We ran PET-MAD-S 1.6 (machine-learned potential) on tetragonal Cu2CdTiS4 (space group No. 121) (remark: without LO-TO splitting) and found that its highest Γ-point phonon frequency is 398 1/cm. We ran PET-OMat-S (machine-learned potential) on tetragonal IrMo2Al (space group No. 123) and found that its lowest optical-branch frequency at the BZ center (negative for an imaginary mode) is 118.8 1/cm. When tetragonal Sr2ZrPbO6 (space group No. 83) is calculated with mBJ, the calculated bandgap is 2.23 eV. When orthorhombic ZrSiO4 (zirconium(IV) silicate) (space group No. 26) is calculated with DFT (PBE) (remark: doubtful), the average electron effective mass is 1.51 m_e. When rhombohedral GaAlO3 (space group No. 160) (+2% biaxial strain in the (0001) plane) is calculated with DFT (PBEsol), the strain perpendicular to the (0001) plane is -1.198 %. When orthorhombic B4N3P (space group No. 38) is calculated with GFN1-xTB (tight binding) (remark: doubtful: the gap is so narrow that the bands may be inverted), the hole eff. mass (directional harmonic avg.) is 0.571 m_e. When MnSe (space group P63/mmc) (-0.5% uniaxial strain along [0001]) is calculated with DFT (PBEsol) (remark: without LO-TO splitting), the highest Γ-point phonon frequency is 194 1/cm. We ran DFT-LDA on trigonal Ba2CaPb3O9 (space group No. 164) and found that its average DOS within approximately ±0.4 eV of the Fermi level is 0.412 states/eV per atom. We ran Stillinger-Weber (force field) on rhombohedral ordered Zn0.5Hg0.5S0.5Se0.5 (space group No. 160) (+1% biaxial strain in the (0001) plane) and found that its ΔE vs. the undeformed cell is 1.843 meV per atom and its mean biaxial stress (tension positive) is 1.229 GPa. When β-tritin tetranitride (space group No. 176) (+2% biaxial strain in the (0001) plane) is calculated with DFT (PBEsol) (remark: without LO-TO splitting), the highest Γ-point phonon frequency is 726 1/cm. When cubic Cs3Bi (tricesium bismuthide) (space group No. 225) (on the lattice of Rb3Bi) is calculated with DFT (PBEsol), the bulk modulus K is 16 GPa. We ran DFT (PBE) on hexagonal Li9Sn4 (space group No. 194) and found that its lattice constant a is 4.745 angstrom, its lattice constant c is 25.63 angstrom, its crystal density is 3.571 g/cm³, its ⟨d_NN⟩ is 2.811 angstrom, its shortest center-to-vertex distance in the Sn coordination polyhedron is 2.691 angstrom and its longest Sn–neighbour distance in the first coordination sphere is 3.345 angstrom.